DFT results

Ti6CuAl (No. 187), Ti_i^0, 24-atom supercell, elemental reference states by r2SCAN meta-GGA → defect formation enthalpy ΔH_f 2.1 eV
LaAu4 (No. 139) by HSE06 hybrid DFT (remark: doubtful: it includes the strain energy of another functional's geometry) → formation energy -0.6 eV atom⁻¹
CoNiCuAl (F-43m), (110) surface, 7.9 Å film by DFT (PBEsol) → DOS near E_F (about ±0.2 eV) 0.998 states/eV per atom, spin polarisation in the vicinity of the Fermi level -41.91 %, largest local magnetic moment (spin contribution) 1.084 Bohr magnetons
ZnO2 (Pa-3), As substituting for O, 1 in 32 by r2SCAN meta-GGA → total magnetic moment per cell 1 Bohr magnetons, largest local magnetic moment (spin contribution) 0.116 Bohr magnetons